First-principles data

[PBE] Ge5Si7 (Cm), neutral Ge vacancy (site 5 of 5), 36-atom cell, Si-rich (remark: doubtful: it includes the strain energy of another functional's geometry): formation energy = 2.5 eV
[PET-OMAD-S (machine-learned potential)] AlSb, neutral antimony monovacancy (V_Sb) in a sheet, Al-rich case, periodic cell with 36 atoms: formation energy = 0.2 eV
[LDA] GaAl2Sb3 (P3m1), neutral Sb vacancy (next to 3 Al and 1 Ga), 24-atom cell, from the pure elements (remark: doubtful: it includes the strain energy of another functional's geometry): formation energy = 3.5 eV
[SevenNet-l3i5 (machine-learned potential)] SrHBr (P4/nmm, tetragonal), neutral hydrogen monovacancy (V_H), 24-atom host supercell, chemical potentials taken from the elemental phases: formation energy = 0.6 eV
[PBEsol] HgBa2CuO4 (P4/mmm), neutral Cu-on-Hg antisite, 32-atom cell, from the pure elements: formation energy = 0.2 eV
[LDA] GeSiCSn (R3m, rhombohedral), neutral silicon monovacancy (V_Si), 28-atom host supercell, chemical potentials taken from the elemental phases (remark: doubtful: it includes the strain energy of another functional's geometry): formation energy = 2.9 eV
[r2SCAN] Cd3SSeTe (P3m1), neutral Te vacancy (site 2 of 2), 36-atom cell, from the pure elements: formation energy = 2.3 eV
[r2SCAN] rutile-type SiO2, neutral silicon monovacancy (V_Si), Si-rich case, periodic cell with 24 atoms: formation energy = 15.0 eV
[PBE] SnBiSbTe4, neutral Sn vacancy in a sheet, 28-atom cell, from the pure elements: formation energy = 1.5 eV
[r²SCAN+rVV10] Sb4SSe3Te2 (P1, triclinic), neutral selenium monovacancy (V_Se) (site 3 of 3), 30-atom host supercell, chemical potentials taken from the elemental phases (remark: doubtful: it includes the strain energy of another functional's geometry): formation energy = 1.5 eV
[PBE+D3(BJ)] Mg2AgZn (Fm-3m, cubic), neutral magnesium-on-zinc antisite defect (Mg_Zn), 32-atom host supercell, chemical potentials taken from the elemental phases (remark: doubtful: it includes the strain energy of another functional's geometry): formation energy = 0.1 eV
[PET-OMat-S (machine-learned potential)] Zr3CN (R3c, rhombohedral), neutral carbon monovacancy (V_C), 30-atom host supercell, chemical potentials taken from the elemental phases: formation energy = 1.5 eV
[PBE] CaS (I4/mmm, tetragonal), neutral sulfur monovacancy (V_S), 32-atom supercell at -1.5% equibiaxial strain parallel to (001), Ca-rich growth conditions: formation energy = 0.4 eV
[MACE-MPA-0 (machine-learned potential)] GaAl2B2As5 (Imm2, orthorhombic), neutral arsenic monovacancy (V_As) (next to 2 B and 2 Ga), 50-atom host supercell, chemical potentials taken from the elemental phases: formation energy = 2.0 eV
[rVV10] Ge2SbGaTe5 (P3m1, trigonal), neutral germanium monovacancy (V_Ge) (site 1 of 2), 36-atom host supercell, chemical potentials taken from the elemental phases: formation energy = 0.7 eV
[PBE+D3(BJ)] beta-ZrNCl, neutral chlorine monovacancy (V_Cl), 24-atom host supercell, chemical potentials taken from the elemental phases: formation energy = 3.7 eV
[WC] ordered GaP0.75As0.25 (Amm2, orthorhombic), neutral phosphorus monovacancy (V_P) (site 2 of 2), 32-atom host supercell, chemical potentials taken from the elemental phases (remark: doubtful: it includes the strain energy of another functional's geometry): formation energy = 3.3 eV
[MACE-MPA-0 (machine-learned potential)] In3Ga3PAs5 (Pmm2), neutral As vacancy (site 1 of 3), 24-atom cell, from the pure elements: formation energy = 2.1 eV
[PET-MAD-S 1.6 (machine-learned potential)] ThTiB4 (Cmmm, orthorhombic), neutral boron monovacancy (V_B) (site 1 of 3), 24-atom host supercell, chemical potentials taken from the elemental phases: formation energy = 2.9 eV
[PBEsol] ordered Ge0.5Si2.5N4 (Pm, monoclinic), neutral nitrogen monovacancy (V_N) (site 2 of 8), 28-atom host supercell, chemical potentials taken from the elemental phases: formation energy = 4.4 eV
[r2SCAN] TiNbC2 (R-3m, rhombohedral), neutral niobium-on-titanium antisite defect (Nb_Ti), 28-atom host supercell, chemical potentials taken from the elemental phases: formation energy = 0.7 eV
[PBE+D3(BJ)] Al4SnO8 (C2/m, monoclinic), neutral aluminum monovacancy (V_Al) (4-fold site), 26-atom host supercell, chemical potentials taken from the elemental phases (remark: doubtful: it includes the strain energy of another functional's geometry): formation energy = 12.1 eV
[r2SCAN] K4Na2Al2As3P (P1, triclinic), neutral arsenic-on-aluminum antisite defect (As_Al), 24-atom host supercell, chemical potentials taken from the elemental phases (remark: doubtful: it includes the strain energy of another functional's geometry): formation energy = 2.1 eV
[revPBE] ordered Sn1.5Ge1.5N4 (R-3m, rhombohedral), neutral tin monovacancy (V_Sn), 28-atom host supercell, chemical potentials taken from the elemental phases (remark: doubtful: it includes the strain energy of another functional's geometry): formation energy = 5.3 eV
[PBEsol] SbFeO3 (R3m, rhombohedral), neutral iron monovacancy (V_Fe), 30-atom host supercell, chemical potentials taken from the elemental phases: formation energy = 3.5 eV
[PBE] ordered In0.5Ga0.5P (Pmn21, orthorhombic), neutral phosphorus monovacancy (V_P) (next to 1 Ga and 3 In), (001) biaxial strain ε = -2.25%, 32-atom cell, relative to the pure elements: formation energy = 2.1 eV
[revPBE+D3(BJ)] Sb2Te3 (R-3m, rhombohedral), neutral antimony monovacancy (V_Sb), 35-atom supercell at -1% equibiaxial strain parallel to (0001), Sb-rich growth conditions (remark: doubtful: it includes the strain energy of another functional's geometry): formation energy = 1.4 eV
[PBEsol] millerite (NiS) (R3m), neutral S vacancy, 30-atom cell, Ni-rich: formation energy = 1.0 eV
[PET-OMat-S+D3(BJ) (machine-learned potential)] Zn6S4SeTe (P3m1, trigonal), neutral tellurium-on-zinc antisite defect (Te_Zn) (site 4 of 6), 36-atom host supercell, chemical potentials taken from the elemental phases: formation energy = 3.4 eV
[PBE] AlB2-type TaB2, neutral boron monovacancy (V_B), Ta-rich case, periodic cell with 24 atoms (remark: doubtful: it includes the strain energy of another functional's geometry): formation energy = -1.2 eV
[PET-OMat-S+D3(BJ) (machine-learned potential)] ordered In0.5Al0.5Se (Cm, monoclinic), neutral selenium monovacancy (V_Se) (site 1 of 6), 36-atom host supercell, chemical potentials taken from the elemental phases: formation energy = 2.6 eV
[r2SCAN] Mg4SnSiO8 (F-43m, cubic), neutral oxygen self-interstitial (O_i), 28-atom host supercell, chemical potentials taken from the elemental phases (remark: doubtful: it includes the strain energy of another functional's geometry): formation energy = 1.3 eV